Computed values

wolframite-type gallium tantalate (P2/c) (+2.4% isotropic strain within the (001) plane) was studied in MACE-MPA-0+D3(BJ) (machine-learned potential), where its energy relative to the unstrained cell equals 12.17 meV/atom and its mean in-plane stress, positive in tension equals 7.103 GPa.